Formula & Symmetry & System & Theory & Average DOS within approximately ±0.4 eV of the Fermi level [states/eV per atom] \\
\hline
TaNi$_{6}$Zn & P4/mmm, No. 123 & Nb$_\text{Ta}$, 1/4 substitution & PBEsol & 0.840 \\